DFT results

| Formula | Space group | System | observed | Theory | Bulk modulus [GPa] |
|---|---|---|---|---|---|
| MgCd3S4 | P-4m2 | - | - | DFT-PBEsol | 61 |
| ScAl3N4 | Pm-3m | - | - | DFT-PBEsol | 241 |
| Pb3La | Pm-3m | at 8 GPa | - | DFT-PBEsol | 91 |
| ZnKAs | P6_3/mmc | - | - | DFT-PBEsol | 35 |
| cubic perovskite CdCsF3 | - | - | bulk modulus 63.31 GPa (cubic perovskite, 298 K, adiabatic, from single-crystal elastic constants, ultrasonic pulse) | DFT-PBEsol | 62 |
| TaRuNiAl | P4mm | - | - | DFT-PBEsol | 210 |
| AlGa2P3 | P3m1 | - | - | DFT-PBEsol | 86 |
| AlCuTi2 | P4/mmm | - | - | DFT-PBEsol | 131 |
| AlGaN2 | R3m | - | - | PET-OMAD-S (machine-learned potential) | 188 |
| B2SbP | P-4m2 | - | - | PET-OMAD-S (machine-learned potential) | 130 |
| hexagonal VB2 | - | - | bulk modulus 322 GPa | DFT-PBEsol | 299 |
| half-Heusler YPdBi | F-43m | - | - | DFT-PBEsol | 88 |